Computed values

r²SCANh run on KNaNb2O4F4 (Pnma) finished: volume = 14 Å3/atom